DFT results

crystal  symmetry  system  functional  remark  result
LaPdGa2Si  Imm2  (100) surface, 8.4 Å film  PET-MAD-S 1.6 (machine-learned potential)  -  surface formation energy 1.1 J m⁻²
HfTa3N6  P2_1/m, monoclinic  neutral N vacancy (V(N)) (site 5 of 6), 40-atom cell, chemical potentials of the pure elements  r2SCAN+SOC  doubtful: it includes the strain energy of another functional's geometry  energy of formation 2.9 eV
GeSi8C  Imm2  P substituting for Si (site 5 of 8), 1 in 40  HSE06  -  ΔE_sub 0.0 eV
Cs3RbTe2Cl8Br4  P-4m2, tetragonal  -  r2SCAN  -  electron effective mass 0.57 m_0
GaAl3N2P2  Cm, monoclinic  -  PBEsol  -  θ_D from the mean sound velocity 565.2 K
PtNi4Cu4(100)  I4/mmm, tetragonal  film 7.6 angstroms in thickness  r2SCAN  doubtful  total magnetic moment per atom 0.3 μB/atom
LuHCl  -  neutral H vacancy (V(H)) in a sheet, supercell size: 24 atoms  PBEsol  doubtful  workfunction 3.7 eV
La3Co3Sb(0001)  P6_3/m, hexagonal  film 8.5 angstroms in thickness  HSE06  doubtful  workfunction 2.9 eV
Ti3GaC  P4/mbm  (100) surface, 8.7 Å film  HISS  -  computed E_gap 0.0 eV
Ca2ZnGa6(110)  C2/m, monoclinic  film 5.0 angstroms in thickness  r2SCAN  -  workfunction 2.8 eV
Li3Ba2TaN4  C2/c  (001) surface, 14.4 Å film  HSE06  -  CBM depth below vacuum 1.1 eV
Zr6NO  R-3, rhombohedral  neutral N vacancy (V(N)), 32-atom cell, chemical potentials of the pure elements  PBEsol  -  energy of formation 4.1 eV
OsO2Cl2  I4/mmm, tetragonal  2D sheet, 1L  HISS  doubtful  largest on-site spin moment 0.535 μ_B
TaNbW2Co8  P3m1, trigonal  neutral Co vacancy (V(Co)) (site 1 of 4), 36-atom cell, chemical potentials of the pure elements  SevenNet-0 (machine-learned potential)  -  energy of formation 1.4 eV
Cd3BPO7  Cm, monoclinic  -  PBEsol  doubtful  directional harmonic mean hole mass ⟨1/m_h*⟩⁻¹ 1.745 m_0
TaMoSe4  C2/m, monoclinic  -  LDA  -  computed E_gap 0.0 eV
ScAl5As5Se  P1, triclinic  -  SOGGA  -  ΔH_f -0.4 eV per atom
Ga4TeSe3  Pmn2_1, orthorhombic  Te-site S (S(Te)), 1 out of 4  r2SCAN+D3(BJ)  -  ΔE_sub -0.9 eV
SrMgPt2Sn  I-4m2  (100) surface, 6.5 Å film  TM  doubtful: it includes the strain energy of another functional's geometry  surface formation energy 1.2 J m⁻²
InAlNSb(11-20)  P3m1, trigonal  film 5.8 angstroms in thickness  PBEsol  -  workfunction 4.7 eV
MgRhPdZn(110)  F-43m, cubic  film 4.3 angstroms in thickness  HISS+SOC  -  electronic density of states near the Fermi level (within about 0.2 eV) 0.225 states/eV per atom
Sc6Au5Ag  -  (010) film, about 7 Å thick ({110} on the underlying cubic axes), with Li for the outermost Au  HSE06  -  electronic density of states near the Fermi level (within about 0.2 eV) 0.979 states/eV per atom
YCuSTe(010)  P2_1/c, monoclinic  film 7.4 angstroms in thickness  r2SCAN  -  computed E_gap 1.0 eV
SnHf2MoS8  C2/m, monoclinic  neutral S vacancy (V(S)) (next to 2 Hf and 1 Sn), 24-atom cell, chemical potentials of the pure elements  r2SCAN  -  energy of formation 2.1 eV